DFT results

Crystal & Symmetry & Functional & Remark & Maximum Gamma-point phonon wavenumber with the LO-TO correction [cm^-1] \\
\hline
orthorhombic potassium tetrathioantimonate & - & HSEsol & - & 404 \\
orthorhombic aluminium tungstate & - & HSEsol & - & 1092 \\
CuFeS2 & I-42d & PBEsol+U, on the crystal relaxed again in that, with a U of 3.5 eV on Fe & - & 372 \\
rocksalt titanium(III) nitride & - & revPBE & the same as without the splitting, since it is a metal in revPBE & 493 \\